DFT results

When the dissociation of adsorbed Ru(C$_2$H$_5$)Cl$_3$ into adsorbed Ru(C$_2$H$_4$)Cl$_3$ and H on Ru(0001) is calculated with optB88-vdW//rev-vdW-DF2 (remark: this method puts whole depositions too far uphill), the reaction energy E$_{rxn}$, non-interacting separate adsorbates is -0.37 eV. When the cleavage of the Si–O bond of the borosilicate glass model cluster Si(OH)$_3$-OB(OH)$_3$⁻ by aqueous H$_3$PO$_4$ (3 extra explicit H2O, [etchant] = 1 M, associative pathway) is calculated with B3LYP-D4/C-PCM (remark: this method missed its lab check), the ΔG at 25 °C from the lower to the upper of the two points defining the ωB97M-V barrier is 76.0 kJ mol⁻¹. When the reaction Cd* + F* + Hhfac(g) → Cd(hfac)* + HF(g) at a top Cd atom (originally bonded to 7 F) on CdF$_2$ (111) (A = 1.50 nm² per surface cell) is calculated with ωB97M-V//r²SCAN+rVV10 (remark: not checked against measurements), the reaction energy of the ligand's uptake is -0.09 eV. When a Zn atom (neighbours O at 1.92, 1.97, 2.01 and 2.06 Å; nearest metal Zn at 2.76 Å; 4.6 Å from the defect) at an O vacancy (charge +1; the missing O was bonded to 1 Ga and 2 Zn; nearest metals Ga at 1.7 Å, Zn at 1.9 Å, Zn at 2.0 Å, Ga at 3.1 Å and Zn at 3.2 Å) in amorphous Ga-Zn oxide (Ga:Zn = 1:5) is calculated with HSE06 on r²SCAN geometries (remark: not checked against measurements; a learned potential made the glass; the isotropic part lacks core polarization; this form is never the stable one in HSE06), the a$_{iso}$(⁶⁷Zn) is 7.2 MHz, the smallest-magnitude principal component of the zinc-67 hyperfine interaction is 6.4 MHz, the ⁶⁷Zn hyperfine principal value (intermediate in magnitude) is 6.7 MHz and the ⁶⁷Zn hyperfine principal value (largest in magnitude) is 8.6 MHz. We ran PBEsol on interstitial H at the Σ3 (112)[1-10] symmetric tilt grain boundary in L12 Al3Sc (solute coverage of one atom per 1.64 nm²) (remark: not checked against measurements; the cut leaves faces that lie above the crystal's plain ones) and found that its Rice-Wang change in work of separation per solute atom, solute at its most stable site on either fracture surface (negative if embrittling) is -0.66 eV. We ran B2GP-PLYP-D3(BJ)//ωB97X-D3(BJ) on the electron-induced loss of a singly charged bromine cation from gas-phase NClBr leaving neutral NCl and 2 free electrons (remark: not checked against measurements) and found that its thermodynamic threshold (T = 0 K) is 13.03 eV. When an O atom (bonded to 2 Ga and 1 Zn; 2.88 Å from the defect) at interstitial H (charge -1; as a hydroxyl; nearest metals Ga at 2.6 Å, Zn at 2.6 Å, Ga at 2.7 Å, Zn at 2.7 Å and In at 3.0 Å) in amorphous phase of InGaZnO$_4$ (270 K/ps quench) is calculated with r²SCAN (remark: such values missed their lab check; a learned potential made the glass; it may ionize in a larger cell; metals trap two of the electrons, and in HSE06 such forms are almost never as stable as charge +1; includes a lasting rearrangement of the glass), the ¹⁷O quadrupole coupling constant (C_Q) is 5.71 MHz and the electric-field-gradient (EFG) asymmetry η is 0.37. When gaseous HfCl3(acac)⁺ (doublet, cation of: (acetylacetonato)trichlorohafnium) is calculated with ωB97X-D3(BJ), the maximum bond angle θ(Cl-Hf-O) is 161 ° and the O–Hf–O interatomic angle is 73 °. When bis(ethylbenzene)molybdenum adsorbed on a full inhibitor layer of pyridine (bound by pyridine → C5H4N* + ½ H2; 4.6 per nm²) on clean Mo(110) surface (1.54 nm² surface unit cell, gas-phase pressure of 10 Pa) is calculated with transition-state theory on optB88-vdW//r²SCAN+rVV10 (remark: not checked against measurements; a structure isn't fully relaxed; with estimated vibrations), the log10 of the fractional coverage of physisorbed or chemisorbed intact molecules in equilibrium with the gas at 250 °C, not counting reactions is -6.0. We ran ωB97X-D3(BJ) on an intermediate complex in the ligand exchange RuCl₄ + BH₃ → RuHCl₃ + BH₂Cl in the gas phase (spin singlet, original and newly formed bonds coexisting) and found that its length of the Ru–Cl bond that is cleaved in the reaction is 2.64 Å, its Ru–Cl Mayer BO (bond cleaved in the reaction) is 0.29, its length of the B–H bond that is cleaved in the reaction is 1.40 Å, its B–H Mayer BO (bond cleaved in the reaction) is 0.49, its Ru–H distance (bond formed in the reaction) is 1.67 Å and its Ru–H Mayer BO (bond made in the reaction) is 0.42. When the elementary step SiClF* + * → SiF* + Cl* on tetragonal WSi$_2$(112) with Si termination is calculated with harmonic transition-state theory on r²SCAN+rVV10//rev-vdW-DF2 (remark: the same calculation in rev-vdW-DF2 missed its lab check on barriers), the decadic logarithm of the forward rate coefficient in s⁻¹ at 200 °C is 8.6, the decadic logarithm of the forward rate coefficient in s⁻¹ at 300 °C is 9.3 and the decadic logarithm of the forward rate coefficient in s⁻¹ at 400 °C is 9.8. We ran G₀W₀@r²SCAN + r²SCAN relaxation energies on Zr incorporated on the Hf sublattice (ZrHf) in monoclinic HfO$_2$ (P2$_1$/c) (remark: less sure for a partly filled d or f shell; a charge may not be stable; the host's gap may be too narrow; a doubtful quasiparticle; not converged with the cell's size; not checked against measurements) and found that its E(2-/-) - E$_{VBM}$ is 6.13 eV. We ran PBEsol on the band of the Si-Cl stretch of Cl bonded to Si (mixed with the motion of the slab's own bonds; one mode per cell) at the reacting site after the step Si-H* + HfCl4 → Si-Cl* + HfHCl3 on Si(100)-(2×1), with one H on each dimer atom (1.2 nm² cell) (remark: the product may have lower forms) and found that its harmonic vibrational wavenumber ν̃ is 515 cm-1. We ran HSE06 on r²SCAN geometries on the antiphase boundary on (110) in ZnTe (F-43m) (after sliding sideways from the ideal structure, under 3% tensile strain along the plane's normal, counting the work against that constant stress) (remark: not checked against measurements) and found that its fault energy per unit area is 1204 mJ/m². We ran r²SCAN + harmonic transition-state theory on oxygen vacancy (V_O) close to the interface between amorphous HfO$_2$ and amorphous In$_3$GaZn$_2$O$_8$ (1.2 Å into the amorphous In3GaZn2O8 from interface 1, total charge 0, reaction: the O vacancy + H2 → 2 H on its cations) (remark: one path at one site in one model; only H's modes are counted; no tunnelling; not checked against measurements) and found that its KIE (k$_H$/k$_D$) of the forward reaction at 125 °C is 2.1, its KIE (k$_H$/k$_D$) of the forward reaction at 400 °C is 1.9, its hydrogen/deuterium rate ratio of the back reaction at 125 °C is 1.1 and its hydrogen/deuterium rate ratio of the back reaction at 400 °C is 1.2. When Al(C2H5)I2 adsorbed on Al-terminated Al3Ta(110) is calculated with optB88-vdW//rev-vdW-DF2 (remark: the same calculation in rev-vdW-DF2 missed its lab check), the binding energy to the surface (negative if bound) is -2.24 eV and the formation energy ΔE$_f$ with respect to solid aluminum and gaseous CH$_4$, HI and H$_2$ is -3.00 eV. We ran LC-ωPBE-D3(BJ)/SMD//B3LYP-D4 on aqueous-phase Si–N bond scission by HF + H$_3$O⁺ in the SiCN model cluster Si(CH$_3$)(NH$_2$)$_2$-NHSiH$_3$ (3 additional explicit water molecules, 1 M preassociated etchant, alternative associative pathway, not the lowest path found) (remark: this method missed its lab check; ωB97M-V's Si-N barriers are far below those from measured etch rates) and found that its Gibbs free energy barrier at 25 °C (largest rise from the reactants or any preceding minimum) is 35.6 kJ mol⁻¹. When gaseous Rh(NH2)3 (name: triamidorhodium) is calculated with ωB97M-V//ωB97X-D3(BJ), the contribution of rhodium 4d atomic orbitals to the molecular orbital holding the excess electron in the relaxed anion is 63 %, the contribution of nitrogen 2p atomic orbitals to the molecular orbital holding the excess electron in the relaxed anion is 24 %, the contribution of nitrogen 2s atomic orbitals to the molecular orbital holding the excess electron in the relaxed anion is 7 % and the rms radius of the anion orbital holding the extra electron after geometry relaxation is 1.6 Å. When an O vacancy near the interface of the (001) face of monoclinic HfO$_2$ on amorphous SiO$_2$ (5.9 Å into the monoclinic HfO2 from interface 1, total charge +1, reaction: H in the O vacancy → the vacancy + H on a nearby anion) is calculated with HISS + transition-state theory with a kT/h prefactor (remark: one path at one site in one model; not checked against measurements), the base-10 logarithm of the zero-point-corrected forward rate in s⁻¹ at 125 °C is -26.7 and the base-10 logarithm of the zero-point-corrected forward rate in s⁻¹ at 400 °C is -10.3. When Mn solute at the Σ7(321)[$\bar{1}$11] STGB of fcc Rh (solute coverage of one atom per 0.81 nm²) is calculated with r²SCAN (remark: this method missed its lab check), the lowest segregation energy, referenced to a substitutional site in bulk Rh (negative values favour segregation) is -0.07 eV. When Ca-Si co-doped wurtzite AlN with 8.33% Ca and 8.33% Si on the cation sites ((0001) film, 0% biaxial strain, one Al$_{40}$Ca$_4$Si$_4$N$_{48}$ SQS) is calculated with r²SCAN+rVV10, the mean in-plane Born effective charge of Al (plane normal to c) is 2.55 e, the mean Born dynamical charge of Al along [0001] or [001] (c axis) is 2.69 e, the mean in-plane Born effective charge of Ca (plane normal to c) is 2.16 e, the mean Born dynamical charge of Ca along [0001] or [001] (c axis) is 2.22 e, the mean in-plane Born effective charge of Si (plane normal to c) is 3.10 e and the mean Born dynamical charge of Si along [0001] or [001] (c axis) is 3.31 e. When the Mo/o-Hf$_{0.5}$Zr$_{0.5}$O$_2$/Mo stack in short circuit ((001)-oriented Pca2_1 film, (110)-oriented metal) (8 cation planes thick, ordered alloy, bcc Mo strained to fit the film, abrupt single-domain model, polarization counted from cubic fluorite, with Nb in place of all the outermost cations and 1/2 O added for each outermost cation at its top interface, polarized away from the top interface, at the interface that the polarization points away from) is calculated with r²SCAN+rVV10 (remark: not checked against measurements; the film reconstructed here), the N$_{contacts}$/A for O(film)–Mo(electrode) is 22.7 per nm², the min. contact length (film O to electrode Mo) is 1.99 Å, the mean contact distance between the film's oxygen and the electrode's molybdenum atoms is 2.17 Å, the N$_{contacts}$/A for Nb(film)–Mo(electrode) is 25.2 per nm², the min. contact length (film Nb to electrode Mo) is 2.83 Å and the mean contact distance between the film's niobium and the electrode's molybdenum atoms is 3.30 Å. We ran r²SCAN+rVV10 on Mo_2 on monolayer h-BN (unreacted on the surface) (remark: this method missed its lab check; the flat form isn't level) and found that its energy of the heaped or upright form less the flat-lying form is 0.15 eV. When P incorporated on the O sublattice (PO) in α-Al$_2$O$_3$ (R$\bar{3}$c) (q = +5, off-site relaxation to a geometry resembling P_i + neighboring vacancy) is calculated with PBEsol, the on-site force constant of P along the softest direction is 5.5 eV/Å², the P self-force constant in the principal direction of intermediate stiffness is 35.8 eV/Å² and the largest eigenvalue of the on-site force-constant matrix of P is 47.2 eV/Å².